compound; space group; case; functional; remark; result
YHfIr2; Fm-3m; -; r2SCAN; -; "theoretical density 14.55 g/cm3; formation energy ΔEcp relative to the most competing phases 103 meV/atom; cohesive energy (E_coh) 7.04 eV/atom; total DOS at the Fermi energy 0.69 per eV per atom"
Mg5Pd6Bi; P4/mmm; -; r2SCAN; -; ΔHf -0.62 eV/atom
BeGeO3; P6_3cm; -; r2SCAN; -; "theoretical density 4.97 g/cm3; formation energy ΔEcp relative to the most competing phases 130 meV/atom; cohesive energy (E_coh) 5.40 eV/atom"
Sc6Zr2WC8; P-31m; -; r2SCAN; -; "theoretical density 5.38 g/cm3; formation energy ΔEcp relative to the most competing phases 56 meV/atom; cohesive energy (E_coh) 6.78 eV/atom; total DOS at the Fermi energy 0.15 per eV per atom"
LiGdHg7Cd7Te8Se8; P1; -; r2SCAN+rVV10; the magnetic order is undecided; total magnetic moment per atom 0.22 Bohr magnetons per atom
MgPd6O8; Fm-3m; -; r2SCAN; the magnetic order is undecided; total magnetic moment per atom 0.09 Bohr magnetons per atom
Ti2PSe2; R-3m; -; PBEsol; -; bulk elastic modulus 52 GPa
PdTe3; R-3m; -; r2SCAN; -; bulk elastic modulus 61 GPa
PbB2O4; P2/c; -; r2SCAN; -; V/N 12.1 Å³ per atom
TiW2C3; P63/mmc; rich: C; PBEsol; -; "γ (most stable face and termination, C-rich limit) 3.37 J m⁻²; work function Φ for the most stable facet and termination at the C-rich limit 4.38 eV"
KHfO3; Pm-3m; -; r2SCAN; -; V/N 14.3 Å³ per atom
Ga3AsSe3; Cm; -; r2SCAN+rVV10; -; "theoretical density 5.13 g/cm3; formation energy ΔEcp relative to the most competing phases 10 meV/atom; cohesive energy (E_coh) 3.51 eV/atom"
Ca2Th5N6Cl2F4; R-3m; -; r2SCAN+rVV10; -; ΔHf -2.77 eV/atom
BiZrTe2; P2_1/m; -; r2SCAN+rVV10; -; V/N 34.5 Å³ per atom
CdSe2O5; C2/c; -; r2SCAN; -; ion-clamped dielectric constant (r²SCAN) 3.67
ScTi2W2NiCu3; I4mm; -; r2SCAN; -; V/N 14.4 Å³ per atom
AlO(OH) (aluminium oxide hydroxide); P6_3mc; scheme: MBD-FI, parts: layers; HSE06 without dispersion (on r2SCAN+rVV10's structures); -; HSE06 interlayer binding energy without van der Waals correction 104.0 meV/Å²
Pb26BeS27; R3m; -; r2SCAN+rVV10, harmonic; -; "lowest zone-centre optical mode frequency calculated with r2SCAN (negative if imaginary) 34 cm⁻¹; highest q = 0 phonon frequency from the analytic part of the r2SCAN dynamical matrix 592 cm⁻¹; highest lattice vibrational frequency from the r2SCAN meta-GGA 594 cm⁻¹"
BaTa5Ru4; P4/nmm; -; r2SCAN; the magnetic order is undecided; "maximum on-site magnetic moment 0.23 μ_B; spontaneous magnetization 0.00 T; unsigned degree of spin polarisation at EF 0.00 %; lowest energy among non-FM spin configurations, referenced to FM -2 meV per magnetic atom"
InCrNbO7; P-3; -; DD-r2SCANH with spin-orbit coupling; -; difference between the lowest direct and fundamental band gaps (E_dir − Eg) in DD-r2SCANH 0.01 eV
Tl2Ba3O4; R-3m; -; r2SCAN; -; ΔHf -2.06 eV/atom
Ni7Ga2O10; P-1; -; HSE06; -; ΔHf -1.56 eV/atom
GeNCl; R3m; -; HSE06; -; theoretical smallest direct band-gap energy Eg,dir 2.04 eV
BaTi4O6; P4/mmm; double counting: following, kelvin: 600; r2SCAN+DMFT at 600 K; -; share of the density of states projected onto magnetic ions at the poorer gap edge in dynamical mean-field theory (0 if there is no gap or a wide band sets it) 0.00 %
NdBi15SbOSe10; Pm; -; r2SCAN+rVV10; -; "theoretical density 8.19 g/cm3; formation energy ΔEcp relative to the most competing phases 64 meV/atom; total DOS at the Fermi energy 0.13 per eV per atom"
ScHfN2; P6_3/mmc; neutral N vacancy (V_N), μ_N at the N-rich limit; r2SCAN; -; defect formation energy 3.86 eV
Rb3Sc2AlF12; P-1; -; r2SCAN; -; ion-clamped dielectric constant (r²SCAN) 2.04
Ho2MgRu2Si3; Cmcm; -; r2SCAN; -; bulk elastic modulus 114 GPa
AcNiO3; Pm-3m; -; r2SCAN; -; V/N 11.8 Å³ per atom
SmPd2Al3; P6/mmm; -; r2SCAN; -; "theoretical density 6.91 g/cm3; formation energy ΔEcp relative to the most competing phases -50 meV/atom; total DOS at the Fermi energy 0.40 per eV per atom"
CuTe; P3m1; (0001) surface; RPBE; -; DFT-RPBE adsorption energy E_ads of H -0.06 eV
Bi2Cd3OF10; P1; -; r2SCAN+rVV10; -; "shear modulus 32 GPa; Young's modulus 84 GPa"